the reaction H2O* + O* → 2 OH* on Cu(111); rev-vdW-DF2; d<sub>TS</sub>(O-H), breaking bond: 1.38 angstrom; H-O bond length in the transition state (forming bond): 1.11 angstrom; imaginary frequency of the transition state (magnitude, rigid slab): 377 cm^-1; net atomic Bader charges summed over the adsorbate in the transition state: -1.08 e; zero-point energy correction to the forward activation energy: -0.09 eV
surface reaction HCOOH* + O* ⟶ HCOO* + OH* on the W(110) slab; rev-vdW-DF2; d<sub>TS</sub>(O-H), breaking bond: 1.29 angstrom; H-O bond length in the transition state (forming bond): 1.18 angstrom; imaginary frequency of the transition state (magnitude, rigid slab): 1026 cm^-1; net atomic Bader charges summed over the adsorbate in the transition state: -2.02 e; zero-point energy correction to the forward activation energy: -0.12 eV
H<sub>2</sub>O* + Cl* -> HCl* + OH* step on the Si-terminated NbSi<sub>2</sub>(10-12) slab; rev-vdW-DF2; d<sub>TS</sub>(O-H), breaking bond: 1.20 angstrom; H-Cl bond length in the transition state (forming bond): 1.58 angstrom; imaginary frequency of the transition state (magnitude, rigid slab): 249 cm^-1; net atomic Bader charges summed over the adsorbate in the transition state: -0.75 e; zero-point energy correction to the forward activation energy: -0.11 eV
decomposition of surface-bound MoO(OH)I<sub>2</sub> to surface-bound MoO<sub>2</sub>I<sub>2</sub> and hydrogen adatom on Mo(110); rev-vdW-DF2; d<sub>TS</sub>(O-H), breaking bond: 1.21 angstrom; imaginary frequency of the transition state (magnitude, rigid slab): 1293 cm^-1; net atomic Bader charges summed over the adsorbate in the transition state: -2.03 e; zero-point energy correction to the forward activation energy: -0.17 eV